Calculated properties

When a 2D sheet of TlGaSeTe is calculated with PBE+D3(BJ) (remark: doubtful), the work function is 4.66 eV.
We ran PBEsol on the (10-10) surface plane of trigonal Mg3Li2Au in P-3m1 (8.0 Å thick layer) and found that its work function is 3.28 eV.
When the (100) surface plane of monoclinic TiNbGeSi3 in C2 (6.3 Å thick layer) is calculated with PBEsol, the work function is 4.35 eV.
We ran r2SCAN+D3(BJ) on the (110) surface plane of anatase iridium oxide (4.1 Å thick layer) and found that its work function is 5.29 eV.
We ran PBE on a (001) slab of NiSi (nickel monosilicide) (thickness t ≈ 8 Å) and found that its work function is 4.51 eV.
We ran r2SCAN on the (100) surface plane of C54-titanium disilicide (4.8 Å thick layer) and found that its work function is 3.90 eV. In the lab, TiSi2 (Fddd) shows a work function of 4 eV.
We ran PBE on the (010) surface plane of orthorhombic HfMoP2 in Imm2 (5.1 Å thick layer) and found that its work function is 4.33 eV.
When the (010) surface plane of orthorhombic WPtNi in Imm2 (9.4 Å thick layer) is calculated with PBE, the work function is 4.93 eV.